DFT results

compound & system & method & remark & result \\
\hline
amorphous HfO2 bearing 6.7 fluorine atoms per square nanometer & reaction [C2H6N]* + MoCl5 → Cl* + [C2H6N]MoCl4 at a full inhibitor layer of (dimethylamino)trimethylsilane (bound by SiMe3(NMe2) + F* → C2H6N* + SiC3H9F; 2.5 per nm²), lateral cell area 1.19 nm², under 10 Pa of gas & transition-state theory on rev-vdW-DF2//r2SCAN+rVV10 & not checked against measurements; an unconfirmed saddle; one patch of a glass that a learned potential made; the slab has a lower form; with estimated vibrations & Arrhenius activation energy of the reaction from the adsorbed state at 400 °C 0.87 eV; log10 of the surface reaction rate constant relative to the adsorbed state, k in s⁻¹, T = 400 °C 4.6; log10 γ (γ = reaction probability per collision) at 400 °C -7.1 \\
W(110) (clean surface) & reaction MoCl5 → MoCl4* + Cl* at a full inhibitor layer of butylsilane (bound by SiH3(nBu) → SiC4H11* + ½ H2; 4.7 per nm²), lateral cell area 1.48 nm², under 10 Pa of gas & transition-state theory on r2SCAN+rVV10 & not checked against measurements; from a constrained structure, not a true saddle; other bonds change too; the adsorbed precursor is ionized, so this holds only at about one per cell; the inhibitors move aside, over an unknown barrier; the top is only an upper limit; the top may be a constrained point on the way into the layer; with estimated vibrations & base-10 logarithm of the per-site net rate in s⁻¹ at 250 °C, assuming no competing reactions 0.5; base-10 logarithm of the per-site net rate in s⁻¹ at 400 °C, assuming no competing reactions 0.2; base-10 logarithm of the per-site net rate in s⁻¹ at 550 °C, assuming no competing reactions 0.0 \\
TiN (100), bare & bis(ethylcyclopentadienyl)ruthenium adsorbed on a full inhibitor layer of imidazole (bound by imidazole → C3H3N2* + ½ H2; 3.9 per nm²), less one molecule per cell,, 1.78 nm² surface unit cell & transition-state theory on rev-vdW-DF2//r2SCAN+rVV10 & not checked against measurements; the inhibitors move aside, over an unknown barrier; with estimated vibrations & Arrhenius Ea for molecular desorption at 250 °C 1.27 eV; decadic logarithm of the molecular desorption rate constant in s⁻¹ at 150 °C 2.7; decadic logarithm of the molecular desorption rate constant in s⁻¹ at 250 °C 5.6; decadic logarithm of the molecular desorption rate constant in s⁻¹ at 350 °C 7.6 \\
Ru(0001), with a quarter layer of O in hcp hollows (2×2) & reaction Hf(NMe2)4 → C8H23HfN4* + H* (by C-H scission, on the surface's metal atoms; Hf(NMe2)4 = tetrakis(dimethylamido)hafnium) at a full inhibitor layer of aniline (bound by aniline → C6H6N* + ½ H2; 4.0 per nm²), 1.76 nm² cell, gas at 10 Pa & transition-state theory on rev-vdW-DF2//r2SCAN+rVV10 & not checked against measurements; a product has no bond to the surface, and might desorb; assumes that the H is carried off; with estimated vibrations & base-10 logarithm of the per-site net rate in s⁻¹ at 150 °C, assuming no competing reactions -18.2; base-10 logarithm of the per-site net rate in s⁻¹ at 250 °C, assuming no competing reactions -15.8; base-10 logarithm of the per-site net rate in s⁻¹ at 350 °C, assuming no competing reactions -14.1 \\
amorphous SiO2 film surface with an areal OH density of 4.1/nm² & bis(ethylcyclopentadienyl)ruthenium adsorbed on a full inhibitor layer of (dimethylamino)dimethyl(3,3,3-trifluoropropyl)silane (bound by SiMe2(C2H4CF3)(NMe2) + H* → SiC5H10F3* + C2H7N; 2.1 per nm²), lateral cell area 1.45 nm², under 10 Pa of gas & transition-state theory on HSE06-D3(BJ)//r2SCAN+rVV10 & not checked against measurements; one patch of a glass that a learned potential made; the slab has a lower form; with estimated vibrations & lg θeq for molecular adsorption at 250 °C, with no reactions considered -8.2 \\